We ran LC-ωPBE on a Ge dangling bond (backed by three Ge) near the interface of HfO2 on Ge(001) (0.6 Å into the Ge from interface 1, the upper (001) face of Ge against HfO2, total charge 0, reaction: Ge• + H2O → Ge-OH + H) (remark: one path at one site in one model; the released atom ends up bonded, not free; may include a change elsewhere in the stack; not checked against measurements) and found that its activation barrier in the forward direction is 1.08 eV.
When the gas-phase insertion TaH3Cp2 + SiH2 → TaH2(SiH3)Cp2 is calculated with transition-state theory with Eckart tunneling on ωB97M-V//ωB97X-D3(BJ) (remark: this method missed its lab check on rates; in ωB97M-V at 300 °C it's limited by collisions, so only an upper bound; overstated, as the saddle lies below the reactants; may be far slower at low pressure), the log10 rate constant (cm3 molecule-1 s-1, 100 °C, high-P limit) is -9.4, the log10 rate constant (cm3 molecule-1 s-1, 200 °C, high-P limit) is -9.3, the log10 rate constant (cm3 molecule-1 s-1, 300 °C, high-P limit) is -9.3 and the log10 rate constant (cm3 molecule-1 s-1, 400 °C, high-P limit) is -9.2.
We ran PBEsol on r2SCAN geometries on Ge migration by the vacancy mechanism in Ni2Si [Pnma] (on Ni's site, paired with a vacancy of Ni, axes b < a < c) (remark: the same calculation in r2SCAN missed its lab check) and found that its activation energy of diffusion at a fixed vacancy concentration is 0.89 eV.
We ran r2SCAN meta-GGA on a Zn atom (bonded to 4 O and 1 H; to 4 O without the defect; 2.09 Å from the defect) at an O vacancy holding one H (charge -1; as H on metal; the missing O was bonded to 1 In and 2 Zn; nearest metals Zn at 1.2 Å, In at 1.8 Å, Zn at 2.0 Å, Zn at 3.2 Å and Zn at 3.3 Å) in amorphous multicomponent oxide with In, Ga and Zn cations in a mole ratio of 2:1:3 (remark: such values missed their lab check; a learned potential made the glass; it may ionize in a larger cell; metals trap two of the electrons, and in HSE06 such forms are almost never as stable as charge +1) and found that its ⁶⁷Zn quadrupolar coupling constant C_Q is -19.9 MHz and its EFG asymmetry parameter η is 0.23.
We ran RPBE on r2SCAN+rVV10 geometries on one Cs atom on a substrate-free GaSe single layer with an isolated Se vacancy in the uppermost Se plane (remark: not checked against measurements; may not be converged) and found that its Eb(top→bottom) through the sheet, referenced to the landing site is 4.65 eV and its through-sheet diffusion barrier from below, starting at the landing site is 4.59 eV.
When a nearest-neighbor Ca_Ga–Cd_Ga pair in α-gallium(III) nitride (charge -1, spin 1/2, about Cs symmetry, nucleus: Ca with 4 N at 2.21 to 2.25 Å, part of the defect, 2.24 Å from the atom with the most spin) is calculated with DD-PBE0 on HSE06 geometries (remark: the isotropic part lacks core polarization), the a_iso for calcium-43 is -9.99 MHz and the anisotropic ⁴³Ca hyperfine constant b (A∥ = a + 2b) is -5.43 MHz.
When a nearest-neighbor Al_Si–H_i pair in hafnon (hafnium orthosilicate) (lowest-energy configuration for each charge state) is calculated with HSEsol (remark: the pair may not be bound; not checked against measurements), the relaxation volume for q = -2, EF at the VBM is 8.6 Å3, the Ω_rel for q = -2 with EF at the conduction-band minimum is 1.4 Å3, the gradient of formation energy against tensile biaxial strain, (001) plane, charge -2, p-type limit (EF at VBM) is -32 meV/%, the dE_f/dε for uniaxial stress ∥ [100] (ε > 0 in tension, q = -2, EF = E_VBM, min. over orientations) is -26 meV/% and the upper limit over orientations of the formation energy vs. tensile strain slope, uniaxial stress along [100], charge -2, Fermi energy at the valence band edge is -4 meV/%.
We ran ωB97M-V//ωB97X-D3(BJ) on the gas-phase reaction Hf(CH3)2Cp2 + Si(CH3)(OSiH3)3 → Hf(CH3)3Cp + Si(OSiH3)3(cyclo[CHCHCHCHCH]) (second reactant: a molecular model of a methyl; surface modeled: a low-k organosilicate) (remark: not checked against measurements) and found that its ΔH of reaction at 298 K is 182.1 kJ mol⁻¹, its ΔG of reaction at 100 °C and 1 bar is 162.9 kJ mol⁻¹, its ΔG of reaction at 200 °C and 1 bar is 158.4 kJ mol⁻¹, its ΔG of reaction at 300 °C and 1 bar is 153.9 kJ mol⁻¹ and its ΔG of reaction at 400 °C and 1 bar is 149.5 kJ mol⁻¹.
When I migration by the interstitial mechanism in TaN [P-6m2] (at rest I takes a site of N and pushes that atom out, in the fastest direction, within the (001) plane, under 1 bar each of HI and H2, as if the solution stayed dilute and no compound formed) is calculated with PBEsol + harmonic transition-state theory on rescaled r2SCAN geometries and vibrations (remark: not checked against measurements; the small cell strains the interstitial, raising its energy; the small cell strains the saddle, raising its energy; one saddle of the network is mostly a move of host atoms, with an assumed prefactor; a lower path may have been missed), the log10 permeability in atoms/(m·s) at 100 °C is -265.5, the log10 permeability in atoms/(m·s) at 400 °C is -139.8 and the log10 permeability in atoms/(m·s) at 800 °C is -81.5.
When a nearest-neighbor Ti_Hf–H_i pair in hafnium dioxide [Pca2_1] (charge -2, C1 symmetry, local vibrational mode: the highest of 3) is calculated with HSE06 at r2SCAN's lattice, the harmonic wavenumber ν̃ is 1576 cm⁻¹.
We ran ωB97M-V/SMD//B3LYP-D4 on the Si-N cleavage reaction in the SiN_x wet etch by aqueous HF (model cluster Si(OH)3-NHSiH3) (1 M etchant, 4 more waters treated explicitly, associative channel) (remark: this method missed its lab check; ωB97M-V's Si-N barriers are far below those from measured etch rates) and found that its largest free energy barrier at 25 °C measured from the reactants or any preceding minimum is 50.5 kJ mol⁻¹, its log₁₀(k_TST/s⁻¹) per bond (25 °C, [etchant] = 1 M) is 3.9 and its decimal logarithm of the second-order Eyring rate coefficient per bond in dm³ mol⁻¹ s⁻¹ at 25 °C and infinite dilution is 3.9.
When gaseous SnCl4(NMe3) (name: tetrachloro(trimethylamine)tin) is calculated with binary-encounter-Bethe (BEB) theory on G0W0 levels//ωB97X-D3(BJ) (remark: not checked against measurements), the total EI cross section (100 eV) is 27.2 Å², the total EI cross section (200 eV) is 21.0 Å², the total EI cross section (500 eV) is 12.1 Å² and the total EI cross section (1000 eV) is 7.23 Å².
When a Ga atom (with a share of the trapped electrons; neighbours O at 1.85, 1.85 and 1.91 Å; nearest metal Zn at 2.72 Å; 1.6 Å from the defect) at an O vacancy (charge 0; the missing O was bonded to 1 In, 1 Ga and 1 Zn; nearest metals Ga at 1.6 Å, In at 1.6 Å, Zn at 2.0 Å, In at 3.3 Å and Zn at 3.4 Å) in amorphous In-Ga-Zn oxide (In:Ga:Zn = 2:1:2) is calculated with r2SCAN ΔSCF (remark: not checked against measurements; a learned potential made the glass), the Ga 2p chemical shift in binding energy, referenced to the average of all Ga sites in the defect-free film is -0.08 eV.
We ran transition-state theory with Eckart tunneling on r2SCAN-D4//ωB97X-D3(BJ) on the reaction of VCl4 with H2O2 to form V(OOH)Cl3 and HCl in the gas phase (remark: the same calculation in ωB97M-V missed its lab check on rates) and found that its log10 rate constant (cm3 molecule-1 s-1, 100 °C, high-P limit) is -14.7, its log10 rate constant (cm3 molecule-1 s-1, 200 °C, high-P limit) is -14.6, its log10 rate constant (cm3 molecule-1 s-1, 300 °C, high-P limit) is -14.4 and its log10 rate constant (cm3 molecule-1 s-1, 400 °C, high-P limit) is -14.3.
We ran r2SCAN meta-GGA on dissolved Sn in tungsten monocarbide [P-6m2] (chemical-potential range limited by precipitation of the pure elements or by vacancies forming spontaneously, without other compounds as competing phases) (remark: not checked against measurements) and found that its activation energy for interstitial diffusion at equilibrium under W-rich conditions, referenced to the most stable site is 10.67 eV and its activation energy for interstitial diffusion at equilibrium under C-rich conditions, referenced to the most stable site is 11.14 eV.
When the reaction O-H* + SiH3(NiPr2) → O-SiH3* + HNiPr2 (first ligand exchange) on Si0.5Ge0.5(100) with OH on the Si end and H on the Ge end of every dimer, alternating sides along the dimer row (1.22 nm² supercell) is calculated with HSE06-D3(BJ)//r2SCAN+rVV10 (remark: not checked against measurements; one random arrangement of the alloy), the adsorption energy of the reactant before it reacts (negative values mean binding) is -0.77 eV, the E_rxn (separated products vs. separated reactants) is -0.89 eV, the energy of the adsorbed products relative to the separated reactants, before desorption is -1.27 eV and the desorption energy E_des (gaseous product) is 0.38 eV.
We ran BEEF-vdW on rev-vdW-DF2 geometries on an ordered monolayer of the amine C4H11N (R-NH2 → RNH2*, R = butyl) on (111) face of bare iridium (4.49 molecules per square nanometre, with 2 in the computational cell) (remark: this kind of calculation missed its lab check; such changes were mostly too negative) and found that its work function change upon coating is -3.28 eV.
When a nearest-neighbor Mg_Si–Si_C pair in 4H-carborundum (on the hexagonal site of Si and the quasi-cubic site of C, magnetic moment 2 μB at charge +2 and 1 μB at charge +1, metastable configuration at charge +2) is calculated with HSE06 + one-dimensional multiphonon theory (remark: it has rearranged away from the named sites; one charge is never the lowest (negative U); from an extrapolated curve; other routes probably dominate; such values missed their lab check badly, and real capture can be far faster), the direct non-radiative multiphonon capture cross-section for electrons at 300 K, defect initially in charge state +2 is 5.7e-24 cm², the direct non-radiative multiphonon capture cross-section for electrons at 150 K, defect initially in charge state +2 is 1.5e-24 cm², the direct non-radiative multiphonon capture cross-section for electrons at 450 K, defect initially in charge state +2 is 3e-23 cm², the nonradiative electron capture coefficient at 300 K, direct multiphonon emission, for a center initially in charge state +2 is 1.1e-16 cm³/s and the apparent activation energy for thermally activated electron capture, from σn(T) near 300 K, capture at charge +2 is 0.08 eV.
When the reaction O-WF5* + H2O → O-WF4(OH)* + HF (co-reactant's ligand exchange; following O-H* + WF6 → O-WF5* + HF; the grafted W is bonded to one O of the surface) on hydroxylated α-Al2O3(0001) slab carrying 15.3 bridging OH groups per square nanometre (cell area 1.37 nm²) is calculated with rev-vdW-DF2//r2SCAN+rVV10 (remark: not checked against measurements), the ΔE_ads of the pre-reaction complex (negative when bound) is -0.67 eV and the ΔE_rxn (separated reactants → separated products, best site found) is -0.08 eV.
We ran harmonic transition-state theory on optB88-vdW//rev-vdW-DF2 on the reaction Cu(P(CH3)3)(Cp)* + H* → Cu(P(CH3)3)* + CpH* on Cu(111) (remark: the same calculation in rev-vdW-DF2 missed its lab check on barriers; only an estimate, as no saddle converged) and found that its log10 k_fwd (s⁻¹ per site, unit coverages) at 200 °C is 5.8, its log10 k_fwd (s⁻¹ per site, unit coverages) at 300 °C is 7.2, its log10 k_fwd (s⁻¹ per site, unit coverages) at 400 °C is 8.1 and its log10 kb (s⁻¹ per site, unit coverages) at 300 °C is 9.6.
We ran TASK on r2SCAN geometries on Zn2SnO4 (P4122) with Ce on 12.5% of the Sn sites (1.5×10²¹ cm⁻³) (periodic array of neutral dopants, at the undoped r2SCAN lattice, no spin-orbit coupling) (remark: not checked against measurements) and found that its mean energy of the Ce f level in the conduction band (above the valence band edge) is 3.15 eV, its bottom of the Ce f level in the conduction band (above the valence band edge) is 3.03 eV, its top of the Ce f level in the conduction band (above the valence band edge) is 3.29 eV, its filling of the Ce f level in the conduction band is 0.0 % and its share on Ce of the Ce f level in the conduction band is 91 %.
We ran harmonic transition-state theory on optB88-vdW//rev-vdW-DF2 on AlH(CH3)2* → AlH(CH3)* + CH3* on Al-terminated RuAl(100) with 11.2 CO nm⁻² preadsorbed (supercell area of 1.07 nm²) (remark: the same calculation in rev-vdW-DF2 missed its lab check on clean surfaces' barriers; the layer rearranges into a higher form than its reference, and a lower one may exist; the barrier may be too low, as DFT didn't follow the whole path) and found that its log10 of the unblocked reaction probability per gas-surface encounter at 300 °C (no blocking by the layer) is -20.8.
We ran r2SCAN on HSE06 geometries on a nearest-neighbor Si_Al–Vac_N pair in wurtzite aluminium nitride [P6_3mc] (charge -3, spin 1/2, about Cs symmetry, nucleus: Al with 4 N at 1.83 to 2.03 Å, 2.77 Å from the atom with the most spin) (remark: the sign means little, as η is near 1) and found that its quadrupole coupling constant CQ(²⁷Al) is 8.75 MHz.
We ran rev-vdW-DF2 on an ordered monolayer of the sulfonic acid C8H18O3S (R-SO3H → RSO3* + H*, R = octyl, H* on a surface anion) on bare RuO2(110) (5.1 molecules per nm², 2 per cell) (remark: this kind of calculation missed its lab check; r2SCAN+rVV10's magnetism here may be an artefact; such changes were mostly too negative; not every molecule is bonded to the surface; protons moved, so the layer isn't quite the equation's product; without spin, though the layer may be magnetic) and found that its work function change upon coating is -0.84 eV.